SrAu2Sn2 (space group P4/nmm), (100) surface, 9.3 Å film by r2SCAN -> average nearest-neighbor distance 2.861 angstrom, slab thickness d between the centres of the outermost atoms 7.988 angstrom, minimum nearest-neighbour distance 2.718 angstrom
Ti2Ru3Sb2 (space group R3m), (11-20) facet, 8.7 Å film by r2SCAN -> workfunction 4.0 eV
Ru2RhCo3 (space group P3m1) by r2SCAN -> cell volume per atom 12 Å^3/atom
BaAu2GaAl (space group I-4m2) by r2SCAN -> a-axis length 4.490 angstrom, cell length c 11.54 angstrom, ρ_calc 8.966 g/cm³, average nearest-neighbor distance 2.794 angstrom, minimum nearest-neighbour distance 2.608 angstrom